crystal & symmetry & system & theory & VBM depth below vacuum [eV] \\
\hline
Ga3BNAs3 (010) & Cm & 9.1-Å-thick slab & DFT-PBEsol & 4.91 \\
alpha-Sr2VO4 (100) & I4/mmm & 3.8-Å-thick slab & HSE12s & 3.85 \\
CsZnAs (010) & C2/m & 4.2-Å-thick slab & TM & 3.02 \\
ilmenite-type NaMnCl3 (0001) & - & 12.3-Å-thick slab & DFT-PBEsol & 6.29 \\
ZnPS3 & - & sheet & DFT-HSE06 & 7.05 \\
baddeleyite-type TaNO (110) & - & 7.0-Å-thick slab & DFT-PBEsol & 5.43 \\
wurtzite MgS (11-20) & - & 10.1-Å-thick slab & TASK & 6.81 \\
melilite-type Ba2CuGe2O7 (100) & - & 4.2-Å-thick slab & HISS & 6.65 \\